Simulation summary

FrZnI3 in Cmc21
functional: r2SCAN+rVV10
occupation n_3d per Zn atom: 10
centroid of the occupied Zn 3d PDOS (E_VBM = 0): -6.02 eV
occupation n_5p per I atom: 5.6
centroid of the occupied I 5p PDOS (E_VBM = 0): -1.21 eV

MgIr3 in #65
functional: r2SCAN meta-GGA
occupation n_5d per Ir atom: 8.1
centre of gravity of the occupied Ir 5d states with respect to the Fermi energy: -3.18 eV